Computed values

| Formula | System | Functional | Remark | net Hf GPC at 400 °C [atoms/nm²] | net Si GPC at 400 °C [atoms/nm²] |
|---|---|---|---|---|---|
| thermal ALD of HfSi on Si-terminated HfSi(210) (axes b < c < a) from Hf(CH3O)(MeCp)2(CH3), then SiH4, then H2 | doses: 10 Pa for 2 s then 100 Pa for 10 s then 100 Pa for 10 s, with 5 s purges | a mean-field microkinetic model on RPBE//rev-vdW-DF2 (worse than guessing on published processes) | this model missed its lab check; the model has no sink for the precursor's carbon, so any that stays limits growth; no growth of HfSi; that may be false, as this functional puts deposition too far uphill | 0.00 | 0.00 |